Formula, Space group, Method, Theoretical volume deformation potential aV of the bandgap [eV], Pressure derivative of the band gap [meV per GPa], Theoretical dE_g^dir/d ln V [eV]
AlSiCN, P3m1, DFT-r2SCAN, 0.15, -0.7, -8.87
ZnCo2O5, C2/m, DFT-r2SCAN, -0.36, 3.1, 0.26
ordered Sc0.25Al0.75N, Cm, DFT-r2SCAN, -5.29, 28.5, -6.04
half-Heusler LiCdAs, F-43m, DFT-r2SCAN, -3.50, 66.7, -3.50
Pb3AsI3, P2_1/m, r2SCAN+rVV10, 0.63, -27.0, 0.60
YAlO3, Pnma, DFT-r2SCAN, -1.58, 7.6, -1.21
AlFeLiH6, P6_3, DFT-r2SCAN, 0.08, -2.1, 0.08